DFT results

Compound & Symmetry & System & Functional & Remark & Result \\
\hline
NbS2F2 & P-1 & T/K = 300 & r²SCAN+rVV10 & - & lattice thermal conductivity 13 W m⁻¹ K⁻¹; isotopically pure lattice thermal conductivity 13 W m⁻¹ K⁻¹; phonon thermal conductivity κ_ph in grains of size 100 nm 7.4 W m⁻¹ K⁻¹; lattice heat diffusivity 6.4 mm²/s; C_V/V 2.08 MJ/(m³ K); heat-capacity-weighted phonon–phonon linewidth in per cent of frequency 1.1 \\
CdSnAsP & R3m & T/K = 300 & r²SCAN+rVV10 & metallic, and in good metals electrons carry most of the heat; the lattice part leaves out scattering by electrons, so may be too high & lattice thermal conductivity along the a axis 12 W m⁻¹ K⁻¹; lattice thermal conductivity along [010] 12 W m⁻¹ K⁻¹; lattice thermal conductivity along [001] 6.9 W m⁻¹ K⁻¹ \\